{"compound": "S on N's site with added H near the interface of Al2O3 on GaN(0001)", "system": "d = 4.1 Å into GaN, interface 1: Ga-polar GaN(0001)/Al2O3", "method": "hybrid DFT (HSE06)", "remark": "one site in one model; its depth differs with its charge; not checked against measurements", "binding energy of H in the p-type limit (EF at the GaN VBM, free-atom reference, positive if bound) [eV]": 3.58, "binding energy with respect to free atomic hydrogen for a mid-gap Fermi level in GaN (positive means favourable) [eV]": 1.97}
{"compound": "Si on As's site with added H near the interface of Al2O3 on As-terminated In0.5Ga0.5As(001)", "system": "at a depth of 3.8 Å in In0.5Ga0.5As, measured from interface 1 between its upper As-terminated (001) face and Al2O3", "method": "HISS", "remark": "one site in one model; the passivant doesn't stay bonded at the defect; its depth differs with its charge; not checked against measurements", "binding energy of H relative to a free H atom (positive if bound), charge state -1 before and after binding [eV]": 1.06}